Simulation summary

r2SCAN predicts that Cr at the Cu(111)‖3C-SiC(111) coincidence interface, SiC being Si-terminated (one solute per 0.72 nm² of interface, lattice-matched at 13:9 surface cells with a 13.9° twist, mismatch strain of -1.4% and -1.4% taken up by SiC) (remark: not checked against measurements; an idealized interface, with no sites tried inside the SiC; the conductor would break within itself first) has a surface segregation energy E$_{seg}$^surf relative to substitution in bulk Cu, solute on the Cu fracture surface (negative if bound) of -0.10 eV.